DFT results

amorphous In-Zn oxide (In:Zn = 5:1), In atom (bonded to 5 O at 2.07 to 2.28 Å), defect-free, quenched sample 7 by LAK on r2SCAN geometries (remark: such values missed their lab check, which had only other elements; a learned potential made the glass) => ¹¹⁵In quadrupole coupling C_Q (eQV_zz/h) -264 MHz
amorphous In-Ga-Zn oxide (In:Ga:Zn = 5:1:6), In atom (bonded to 5 O; 3.56 Å from the defect) at an O vacancy holding one H (charge -1; as H on metal; the missing O was bonded to 2 In and 1 Ga; nearest metals Ga at 1.6 Å, In at 1.7 Å, In at 2.4 Å, Zn at 3.3 Å and Zn at 3.7 Å) by LAK on r2SCAN geometries (remark: such values missed their lab check, which had only other elements; a learned potential made the glass; it may ionize in a larger cell; metals trap two of the electrons, and in HSE06 such forms are almost never as stable as charge +1; the sign means little, as η is near 1) => ¹¹⁵In quadrupole coupling C_Q (eQV_zz/h) -275 MHz
non-crystalline In-Ga oxide of metal composition In:Ga = 2:1, In atom (bonded to 5 O at 2.03 to 2.17 Å), quenched structure 7, no defects by LAK on r2SCAN geometries (remark: such values missed their lab check, which had only other elements; a learned potential made the glass) => ¹¹⁵In quadrupole coupling C_Q (eQV_zz/h) -225 MHz
amorphous In-Ga oxide (In:Ga = 1:2), In atom (bonded to 5 O at 2.08 to 2.33 Å), defect-free, quenched sample 7 by LAK on r2SCAN geometries (remark: such values missed their lab check, which had only other elements; a learned potential made the glass) => ¹¹⁵In quadrupole coupling C_Q (eQV_zz/h) 307 MHz
a-InGaZnO (In:Ga:Zn = 2:1:3), In atom (bonded to 6 O; 3.54 Å from the defect) at an O vacancy (charge +2; the missing O was bonded to 3 In and 1 Zn; nearest metals Zn at 2.1 Å, In at 2.2 Å, In at 2.4 Å, In at 2.6 Å and In at 3.5 Å) by HSE06 on r2SCAN geometries (remark: such values missed their lab check, which had only other elements; a learned potential made the glass; includes a lasting rearrangement of the glass) => ¹¹⁵In quadrupole coupling C_Q (eQV_zz/h) -225 MHz
non-crystalline In-Ga oxide of metal composition In:Ga = 3:1, In atom (bonded to 5 O at 2.09 to 2.28 Å), quenched structure 7, no defects by r2SCAN with semicore states (remark: such values missed their lab check, which had only other elements; a learned potential made the glass) => ¹¹⁵In quadrupole coupling C_Q (eQV_zz/h) -218 MHz
non-crystalline In-Zn oxide of metal composition In:Zn = 2:1, In atom (bonded to 6 O; 3.84 Å from the defect) at interstitial H (charge +1; as a hydroxyl; nearest metals Zn at 2.3 Å, In at 2.6 Å, In at 2.7 Å, In at 2.7 Å and In at 2.8 Å) by LAK on r2SCAN geometries (remark: such values missed their lab check, which had only other elements; a learned potential made the glass; the structure isn't a minimum in HSE06) => ¹¹⁵In quadrupole coupling C_Q (eQV_zz/h) -175 MHz
a-InGaZnO (In:Ga:Zn = 4:1:1), In atom (bonded to 5 O; 3.03 Å from the defect) at interstitial H (charge -1; as a hydroxyl; nearest metals Zn at 2.3 Å, In at 2.6 Å, In at 2.6 Å, Zn at 2.9 Å and In at 3.0 Å) by LAK on r2SCAN geometries (remark: such values missed their lab check, which had only other elements; a learned potential made the glass; it may ionize in a larger cell; metals trap two of the electrons, and in HSE06 such forms are almost never as stable as charge +1) => ¹¹⁵In quadrupole coupling C_Q (eQV_zz/h) 406 MHz
non-crystalline In-Zn oxide of metal composition In:Zn = 1:3, In atom (bonded to 5 O; 3.27 Å from the defect) at an O vacancy (charge +2; the missing O was bonded to 1 In and 3 Zn; nearest metals Zn at 2.1 Å, Zn at 2.1 Å, In at 2.5 Å, Zn at 2.8 Å and In at 3.3 Å) by LAK on r2SCAN geometries (remark: such values missed their lab check, which had only other elements; a learned potential made the glass) => ¹¹⁵In quadrupole coupling C_Q (eQV_zz/h) -91 MHz
a-In2O3, In atom (bonded to 6 O at 2.14 to 2.38 Å), quenched structure 7, no defects by r2SCAN with semicore states (remark: such values missed their lab check, which had only other elements; a learned potential made the glass) => ¹¹⁵In quadrupole coupling C_Q (eQV_zz/h) 141 MHz
amorphous In-Ga-Zn oxide (In:Ga:Zn = 3:1:2), In atom (bonded to 5 O; to 6 O without the defect; 2.42 Å from the defect) at an O vacancy (charge +2; the missing O was bonded to 2 In and 1 Zn; nearest metals Zn at 2.2 Å, In at 2.3 Å, In at 2.4 Å, Zn at 2.7 Å and In at 3.0 Å) by DFT-r2SCAN (remark: such values missed their lab check, which had only other elements; a learned potential made the glass; includes a lasting rearrangement of the glass) => ¹¹⁵In quadrupole coupling C_Q (eQV_zz/h) 242 MHz, EFG tensor asymmetry 0.47
a-InGaZnO (In:Ga:Zn = 2:1:2), In atom (with a share of the trapped electrons; neighbours O at 2.03, 2.16 and 2.19 Å; nearest metal Zn at 2.69 Å; 1.64 Å from the defect) at an O vacancy with one H 3.5 Å away (charge -1; as H on metal; the missing O was bonded to 2 In and 1 Zn; the metals nearest to the vacant site are In at 1.6 Å, Zn at 1.7 Å, Zn at 1.8 Å, In at 3.6 Å and Zn at 4.0 Å) by LAK on r2SCAN geometries (remark: such values missed their lab check, which had only other elements; a learned potential made the glass; metals trap two of the electrons, and in HSE06 such forms are almost never as stable as charge +1) => ¹¹⁵In quadrupole coupling C_Q (eQV_zz/h) -358 MHz, EFG tensor asymmetry 0.54